When In₇Pt₂Sc (space group #139) is calculated with r²SCAN, the interband contribution to ε2 at 3 eV is 12 and the interband contribution to ε2 at 5 eV is 4.8.

We ran r2SCAN+rVV10 on La2PdAgSb4 (space group P-4m2) and found that its interband contribution to ε2 at 0.5 eV is 66, its interband contribution to ε2 at 0.75 eV is 33, its interband contribution to ε2 at 1 eV is 20, its interband contribution to ε2 at 1.25 eV is 13, its interband contribution to ε2 at 1.5 eV is 9.6 and its interband contribution to ε2 at 2 eV is 12.